DFT results

Crystal	Symmetry	Theory	Result
rhombohedral NiGeO3	R-3, #148	Boltzmann equation in the hybrid HSE06	off-diagonal share of the lattice thermal conductivity at 300 K in an HSE06 BTE calculation 1.86 %; average phonon linewidth-to-frequency ratio at 300 K from the Boltzmann transport equation with HSE06 1.30 %
orthorhombic CaCu2O2	Pnma, #62	Boltzmann equation in the hybrid HSE06	off-diagonal share of the lattice thermal conductivity at 300 K in an HSE06 BTE calculation 10.20 %; HSE06 Boltzmann-transport lattice thermal conductivity anisotropy (highest/lowest direction) at 300 K 1.05; lowest principal lattice thermal conductivity κ_lat at T = 300 K with the HSE06 hybrid functional 3.53 W/m-K; average phonon linewidth-to-frequency ratio at 300 K from the Boltzmann transport equation with HSE06 4.29 %; orientationally averaged κ_ph at T = 300 K from the BTE with HSE06 force constants 3.65 W/m-K
triclinic YSbO4	P-1, #2	Boltzmann equation in the hybrid HSE06	off-diagonal share of the lattice thermal conductivity at 300 K in an HSE06 BTE calculation 8.00 %; HSE06 Boltzmann-transport lattice thermal conductivity anisotropy (highest/lowest direction) at 300 K 1.45; HSE06-BTE phonon thermal conductivity at 300 K, minimised over all directions 4.30 W/m-K; average phonon linewidth-to-frequency ratio at 300 K from the Boltzmann transport equation with HSE06 1.50 %; average lattice thermal conductivity at 300 K (HSE06) 5.48 W/m-K
monoclinic CdCoP2O7	C2, #5	Boltzmann equation in the hybrid HSE06	off-diagonal share of the lattice thermal conductivity at 300 K in an HSE06 BTE calculation 19.30 %; average phonon linewidth-to-frequency ratio at 300 K from the Boltzmann transport equation with HSE06 4.47 %